RuCo2NiAl4 in P4/mmm, manganese incorporated on the ruthenium sublattice, substituted fraction x = 1/4 by r2SCAN meta-GGA (remark: doubtful: the cells may be in different spin or electronic states, so their differences needn't come from the stated change) -> substitution energy 0.59 eV